| formula | system | theory | remark | shift of the vacuum level by the adsorbate (relative to the adsorbate-free surface) [eV] |
|---|---|---|---|---|
| amorphous SiO2 with 4.1 OH per nm² | adsorbed product of the step O-H* + O-Zr(NMe2)3* → (O)2Zr(NMe2)2* + HNMe2 (earlier: Zr(NMe2)4 binds at O-H and loses NMe2 as HNMe2), coverage 0.69 per nm² | r²SCAN on r²SCAN+rVV10 geometries | one small patch, and a learned potential made the glass; the surface is metastable, as it has a lower form; the product may have lower forms | -0.32 |